## (110) Gd2NiO4 surface [I4/mmm, no. 139], outermost layer half a plane of O, subsurface Gd2NiO2, from the bulk band edges
r2SCAN+U results
ionization potential: 4.98 eV

## (001) Al4Ba3O9 surface [P-1, no. 2], outermost layer AlO, subsurface 2 O, from the bulk band edges
DFT (r2SCAN) results
ionization potential: 5.54 eV

## (31-2) Ca4O5Sr surface [C2/m, no. 12], outermost layer Ca4O5Sr, subsurface Ca4O5Sr, from the bulk band edges
hybrid DFT (HSE06) results
ionization potential: 4.84 eV

## (100) strontium gallate surface [Ama2, no. 40], outermost layer SrO, subsurface GaO, from the bulk band edges
hybrid DFT (HSE06) results
ionization potential: 7.05 eV

## (210) tin disulfide surface [Fd-3m, no. 227], outermost layer 0.5 S (out of SnS2), subsurface SnS1.5 (out of SnS2) and SnS2, from the bulk band edges
DFT (r2SCAN) results
ionization potential: 6.52 eV
lab value: SnS2 (P-3m1): ionisation energy 6.44 eV (single crystal, 300 K, slight surface contamination, possible band bending, XPS)

## (11-1) BaGa2O8Si2 surface [C2/c, no. 15], outermost layer O, subsurface GaSi, 2 O and 4 O, from the bulk band edges
hybrid DFT (HSE06) results
ionization potential: 7.94 eV

## (10-2) CaF10Ti2 surface [C2, no. 5], outermost layer F, subsurface F and CaTi2F6, from the bulk band edges
DFT (r2SCAN) results
ionization potential: 10.14 eV

## (201) AuBaFSe surface [Cmme, no. 67], outermost layer Ba, subsurface Se, from the bulk band edges
hybrid DFT (HSE06) results
ionization potential: 4.12 eV

## (010) Sb3ScSr3 surface [P21/c, no. 14], outermost layer Sb, subsurface Sr, half a plane of Sr, half a plane of Sr and ScSb2, from the bulk band edges
hybrid DFT (HSE06) results
ionization potential: 4.10 eV

## LaCuZr2N4 [Cmcm], (100) surface, ending in LaCuZr2N4 over LaCuZr2N4, from the bulk band edges
DFT (r2SCAN) results
ionization potential: 3.32 eV

## (010) LiBH4·H2O surface [P21/c, no. 14], outermost layer 2 H, subsurface O, from the bulk band edges
r2SCAN+rVV10 results
ionization potential: 7.58 eV

## (100) FO3ScSr2 surface [P4/nmm, no. 129], outermost layer FO3ScSr2, subsurface FO3ScSr2, from the bulk band edges
DFT (r2SCAN) results
ionization potential: 4.35 eV